Simulation summary

formula, space group, case, functional, mean outward shift of the defect site's first shell of neighbours [Å], largest shift of a host atom [Å]
AlGa3O6, "Cm, #8", "neutral vacant O site (Va_O) (site 6 of 6), supercell size: 30 atoms", DFT (PBEsol), -0.035, 0.404
AlAs6In5, "P3m1, #156", "neutral vacant In site (Va_In) (site 5 of 5), supercell size: 36 atoms", DFT (r2SCAN), -0.319, 0.369
Cd2SSe, "P4/mmm, #123", "neutral antisite Se on the S sublattice (Se_S), supercell size: 32 atoms", DFT (PBEsol), 0.058, 0.062
MnB2 (manganese diboride), "P6/mmm, #191", "neutral vacant Mn site (Va_Mn), supercell size: 24 atoms", DFT (PBEsol), -0.038, 0.046
MgO4Zn3, "Amm2, #38", "neutral vacant Mg site (Va_Mg), supercell size: 32 atoms", DFT (PBEsol), 0.206, 0.252
GeO6SiSn, "P1, #1", "neutral vacant O site (Va_O) (site 5 of 6), supercell size: 27 atoms", DFT (r2SCAN), -0.300, 0.474
CuGaS2 (copper gallium disulfide), "R-3m, #166", "neutral vacant Cu site (Va_Cu), supercell size: 28 atoms", DFT (r2SCAN), 0.077, 0.080
wurtzite magnesium selenide, "P63mc, #186", "neutral vacant Se site (Va_Se), supercell size: 36 atoms", DFT (PBEsol), -0.285, 0.342
CdZnO2, P-4m2, "neutral Zn-on-Cd antisite, 32-atom cell", DFT-LDA, -0.184, 0.184
CuAu-ordered AlAs2Ga, -, "neutral antisite Al on the Ga sublattice (Al_Ga), supercell size: 64 atoms", DFT (PBE), -0.008, 0.008
Ti3CN2, P-3m1, "neutral Ti vacancy (next to 6 N), 24-atom cell", DFT (r2SCAN), 0.087, 0.087
MoS4W, "P-3m1, #164", "neutral antisite S on the W sublattice (S_W), supercell size: 48 atoms", PBE+D3(BJ), 0.015, 0.064
quaternary Heusler CoFeSiV, -, "neutral antisite Co on the vanadium sublattice (Co_V), supercell size: 32 atoms", DFT (PBE), 0.016, 0.020
Si2N2O, Cmc21, "neutral Si vacancy, 30-atom cell", DFT (PBEsol), 0.087, 0.237
NaPSn, "P63mc, #186", "neutral vacant Na site (Va_Na), supercell size: 24 atoms", DFT (r2SCAN), 0.040, 0.069
AsIn2P, "P-4m2, #115", "neutral vacant In site (Va_In), supercell size: 32 atoms", DFT (PBEsol), -0.355, 0.469
S4SnSr2, "Ama2, #40", "neutral vacant Sn site (Va_Sn), supercell size: 28 atoms", DFT (r2SCAN), -0.611, 2.684
NbS2Te2W, "P-6m2, #187", "neutral antisite S on the Te sublattice (S_Te), supercell size: 24 atoms", PBE+D3(BJ), -0.066, 0.072
GaIn3P4, "P-43m, #215", "neutral antisite In on the Ga sublattice (In_Ga), supercell size: 32 atoms", DFT (PBE), 0.145, 0.145
As2BIn4Sb3, "Cm, #8", "neutral antisite In on the As sublattice (In_As) (site 2 of 2), supercell size: 30 atoms", DFT (PBEsol), 0.080, 0.086
CdSiAs2 (cadmium silicon diarsenide), "R3m, #160", "neutral vacant Cd site (Va_Cd), supercell size: 28 atoms", DFT (PBEsol), -0.491, 0.643
CSi3, "P-4m2, #115", "neutral antisite C on the Si sublattice (C_Si) (next to 4 Si), supercell size: 32 atoms", DFT (PBEsol), -0.312, 0.317
Al6N5P, "P3m1, #156", "neutral vacant N site (Va_N) (site 5 of 5), supercell size: 36 atoms", DFT (PBEsol), -0.030, 0.134
CsHg2, "Fd-3m, #227", "neutral vacant Cs site (Va_Cs), supercell size: 24 atoms", DFT (PBE), 0.044, 0.873